Calculated properties

Calculations on BaZn2BiAs (space group Pnma) with DFT (r2SCAN) yield a density of 6.93 g/cm³, an energy above competing phases of 3 meV/atom, a cohesive energy of 2.69 eV/atom and a states at Fermi level of 0.01 per eV per atom.